Calculations on gaseous TiI3⁻ (triplet, anion of: titanium triiodide) with B2GP-PLYP-D3(BJ)//ωB97X-D3(BJ) (remark: the singlet is spin-contaminated, so the true gap is probably about twice this) yield a singlet energy relative to the triplet (without ZPE) of 0.39 eV.
With PBE0-D3(BJ)//ωB97X-D3(BJ), we obtain for gaseous NiH⁺ (triplet, cation of: nickel monohydride) (remark: the singlet is spin-contaminated, so the true gap may differ much) a singlet energy relative to the triplet (without ZPE) of 0.50 eV.
With PBE0-D3(BJ)//ωB97X-D3(BJ), we obtain for gaseous Si(SiH3)⁻ (triplet, anion of: (silyl)silicon) (remark: the singlet is spin-contaminated, so the true gap is probably about twice this) a singlet energy relative to the triplet (without ZPE) of 0.22 eV.
Calculations on gaseous MoCl(CO)5⁺ (triplet, cation of: pentacarbonylchloromolybdenum) with B2GP-PLYP-D3(BJ)//ωB97X-D3(BJ) (remark: the singlet is spin-contaminated, so the true gap is probably about twice this) yield a singlet energy relative to the triplet (without ZPE) of 0.19 eV.
With ωB97M-V//ωB97X-D3(BJ), we obtain for gaseous RuMe(CO)⁻ (triplet, anion of: carbonyl(methyl)ruthenium) (remark: a ground state's spin is unsure) a singlet energy relative to the triplet (without ZPE) of 0.26 eV.
Calculations on gaseous SMe⁺ (triplet, cation of: methanethiyl radical) with r²SCAN-D4//ωB97X-D3(BJ) (remark: the singlet is spin-contaminated, so the true gap is probably about twice this) yield a singlet energy relative to the triplet (without ZPE) of 0.35 eV.
With PBE0-D3(BJ)//ωB97X-D3(BJ), we obtain for gaseous Ni(OMe)⁺ (triplet, cation of: methoxonickel) (remark: the singlet is spin-contaminated, so the true gap is probably about twice this) a singlet energy relative to the triplet (without ZPE) of 0.36 eV.
Calculations on gaseous NiI⁻ (triplet, anion of: nickel monoiodide) with PBE0-D3(BJ)//ωB97X-D3(BJ) (remark: the singlet is spin-contaminated, so the true gap is probably about twice this; a ground state's spin is unsure) yield a singlet energy relative to the triplet (without ZPE) of 0.15 eV.
Calculations on gaseous Mo(EtCp)(CO)⁺ (triplet, cation of: carbonyl(ethylcyclopentadienyl)molybdenum) with PBE0-D3(BJ)//ωB97X-D3(BJ) (remark: the singlet is spin-contaminated, so the true gap may differ much) yield a singlet energy relative to the triplet (without ZPE) of 0.33 eV.
With ωB97M-V//ωB97X-D3(BJ), we obtain for gaseous MoCl2(CO)2 (name: dicarbonyldichloromolybdenum) (remark: the singlet is spin-contaminated, so the true gap is probably about twice this) a singlet energy relative to the triplet (without ZPE) of 0.23 eV.
Calculations on gaseous Nb(NtBu)H2⁻ (triplet, anion of: (tert-butylimido)dihydridoniobium) with PBE0-D3(BJ)//ωB97X-D3(BJ) (remark: the singlet is spin-contaminated, so the true gap is probably about twice this) yield a singlet energy relative to the triplet (without ZPE) of 0.24 eV.
Calculations on gaseous SBr⁺ (triplet, cation of: sulfur monobromide) with r²SCAN-D4//ωB97X-D3(BJ) (remark: the singlet is spin-contaminated, so the true gap is probably about twice this) yield a singlet energy relative to the triplet (without ZPE) of 0.30 eV.
Calculations on gaseous Ti(NH2)2 (name: diamidotitanium) with PBE0-D3(BJ)//ωB97X-D3(BJ) (remark: the singlet is spin-contaminated, so the true gap is probably about twice this) yield a singlet energy relative to the triplet (without ZPE) of 0.39 eV.
With ωB97M-V//ωB97X-D3(BJ), we obtain for gaseous MoHCl3 (name: trichlorohydridomolybdenum) (remark: the singlet is spin-contaminated, so the true gap is probably about twice this) a singlet energy relative to the triplet (without ZPE) of 0.37 eV.
Calculations on gaseous PdO (name: palladium monoxide) with B2GP-PLYP-D3(BJ)//ωB97X-D3(BJ) (remark: the singlet is spin-contaminated, so the true gap is probably about twice this) yield a singlet energy relative to the triplet (without ZPE) of 0.18 eV.
Calculations on gaseous Nb(NH2)3 (name: triamidoniobium) with B2GP-PLYP-D3(BJ)//ωB97X-D3(BJ) (remark: the singlet is spin-contaminated, so the true gap may differ much) yield a singlet energy relative to the triplet (without ZPE) of 0.21 eV.